Computed values

1. Hf₃S₄ in Pm3̄m: r2SCAN total magnetic moment per atom 0.0 μ_B/atom
2. TlPb₂As₂ in R3̄m: rev-vdW-DF2 total magnetic moment per atom 0.0 μ_B/atom
3. IrPTe in Pbca: HSEsol total magnetic moment per atom 0.0 μ_B/atom
4. Sc₃HfN₄ in I4/mmm: r2SCAN total magnetic moment per atom 0.0 μ_B/atom
5. Sr2TiWO6 in Fm-3m: r2SCAN total magnetic moment per atom 0.0 μ_B/atom
6. LaO(O2) in Cmcm: r2SCAN (remark: the magnetic order is undecided) total magnetic moment per atom 0.0 μ_B/atom
7. Ba₄SnTeS₄ in P1: r²SCAN+rVV10 total magnetic moment per atom 0.0 μ_B/atom
8. CaLaAgSeS₂ in Pnma: r2SCAN total magnetic moment per atom 0.0 μ_B/atom
9. CuAlS2 in Pna21: HSE06 total magnetic moment per atom 0.0 μ_B/atom
10. In₃SnN₄ in P4̄3m: r2SCAN total magnetic moment per atom 0.0 μ_B/atom
11. Y3MgC in Pm-3m: r2SCAN total magnetic moment per atom 0.2 μ_B/atom
12. VMo in Fd-3m: r2SCAN total magnetic moment per atom 0.0 μ_B/atom
13. Ti3NbB3O13 in R3: r2SCAN total magnetic moment per atom 0.0 μ_B/atom
14. Ni₃ZnGa₂ in P3̄m1: r2SCAN total magnetic moment per atom 0.0 μ_B/atom
15. InAl2Sb3 in Imm2: r²SCAN+rVV10 total magnetic moment per atom 0.0 μ_B/atom
16. LuScTe₂ in R3̄m: r2SCAN total magnetic moment per atom 0.0 μ_B/atom
17. KZr₂Ni₂Bi₂Sb in P3m1: r2SCAN total magnetic moment per atom 0.0 μ_B/atom
18. NaNb₂O₄F₂ in P3₂21: r2SCAN total magnetic moment per atom 0.0 μ_B/atom
19. ordered Ta₃Ga₀.₅Al₁.₅ in Amm2: r2SCAN total magnetic moment per atom 0.0 μ_B/atom
20. LiAu₅Si in P4/mmm: r2SCAN total magnetic moment per atom 0.0 μ_B/atom
21. HgTe₂ in Pa3̄: r²SCAN+rVV10 total magnetic moment per atom 0.0 μ_B/atom
22. CaPb₅ in P4/mmm: r2SCAN total magnetic moment per atom 0.0 μ_B/atom
23. ZnAl2S4 in I-4: r2SCAN total magnetic moment per atom 0.0 μ_B/atom
24. ordered Cd₀.₂₅Zn₀.₇₅Te in I4̄2m: r2SCAN total magnetic moment per atom 0.0 μ_B/atom